First-principles data

monoclinic O8Ti4V (space group C2/m, #12), Va_Ti^{×} (site 1 of 3), supercell size: 26 atoms / r2SCAN (remark: doubtful) / total spin moment ms of the cell 3.961 μ_B
trigonal Al2In3N8Sc3 (space group P3m1, #156), Va_In^{×}, supercell size: 32 atoms / r2SCAN / total spin moment ms of the cell 3 μ_B / maximum site-projected spin moment 0.650 μ_B